Calculated properties

LiBaAuS2 [P3m1, trigonal]
functional: r2SCAN+rVV10
magnetic moment: 0.0 μB/atom

Na2MgSn5 [I-42d, tetragonal]
functional: r2SCAN
magnetic moment: 0.0 μB/atom

Na5InO4 [P-42m, tetragonal]
functional: r2SCAN
magnetic moment: 0.0 μB/atom

CsPbClF2 [P4mm, tetragonal]
functional: r2SCAN
magnetic moment: 0.0 μB/atom

ordered Na0.5Li0.5CaCl3 [R3, rhombohedral]
functional: r2SCAN
magnetic moment: 0.0 μB/atom

LiFe2Co2P12 [C2/m, monoclinic]
functional: r2SCAN
remark: the magnetic order is undecided
magnetic moment: 0.0 μB/atom

CuSbTe2 [R3m]
functional: HSE06
magnetic moment: 0.0 μB/atom

NaPH2Se4 [Fdd2, orthorhombic]
functional: r2SCAN+rVV10
magnetic moment: 0.0 μB/atom

Cs2LaAcO4 [P-3m1, trigonal]
functional: HSE06
magnetic moment: 0.0 μB/atom

CsAsO2 [Ama2]
functional: r2SCAN
magnetic moment: 0.0 μB/atom

ScMgB2N [R3m]
functional: r2SCAN
magnetic moment: 0.0 μB/atom

bismuth oxyselenide (Bi2O2Se) [I4/mmm, tetragonal]
functional: HSE06
magnetic moment: 0.0 μB/atom

Ti4NbC4N [Imm2, orthorhombic]
functional: r2SCAN
magnetic moment: 0.0 μB/atom

ordered Zr1.5Ti0.5Sb [P-4m2, tetragonal]
functional: r2SCAN
magnetic moment: 0.0 μB/atom

LiAcSb2Te [P4/nmm, tetragonal]
functional: r2SCAN+rVV10
magnetic moment: 0.0 μB/atom

ScZr [P4/mmm, tetragonal]
functional: PBEsol
magnetic moment: 0.0 μB/atom

Rb2W4O13 [Pbcm]
functional: r2SCAN
magnetic moment: 0.0 μB/atom

BiSbSeS2 [R3m]
functional: r2SCAN+rVV10
magnetic moment: 0.0 μB/atom

LuSe2S [Cmcm]
functional: r2SCAN
magnetic moment: 0.0 μB/atom

TlCu2Te2 [I4/mmm, tetragonal]
functional: r2SCAN+rVV10
magnetic moment: 0.0 μB/atom

PbBiTeI3 [P3m1]
functional: vdW-DF3-opt2
magnetic moment: 0.0 μB/atom

Li2BeSi [P63/mmc, hexagonal]
functional: PBE
magnetic moment: 0.0 μB/atom

SrCo2BP [I4mm, tetragonal]
functional: r2SCAN+rVV10
magnetic moment: 0.0 μB/atom

TlAgCdSe2 [P63mc, hexagonal]
functional: r2SCAN+rVV10
magnetic moment: 0.0 μB/atom

ZnSb2 [Pna21, orthorhombic]
functional: r2SCAN+rVV10
magnetic moment: 0.0 μB/atom

Ba3NiO4 [Immm]
functional: r2SCAN+U+rVV10
magnetic moment: 0.0 μB/atom

BaLaCuS3 [Cmcm]
functional: r2SCAN
magnetic moment: 0.0 μB/atom

Ca5AuGa2 [I4/mcm, tetragonal]
functional: r2SCAN
magnetic moment: 0.0 μB/atom

ordered Cd0.5Zn0.5GeO3 [C2/c, monoclinic]
functional: r2SCAN
magnetic moment: 0.0 μB/atom

Hg2MoO4·H2O [Pbcn, orthorhombic]
functional: r2SCAN
magnetic moment: 0.0 μB/atom

NaTaWB6 [R-3m]
functional: r2SCAN
magnetic moment: 0.0 μB/atom

LaSn [P4/mmm, tetragonal]
functional: PBE
magnetic moment: 0.2 μB/atom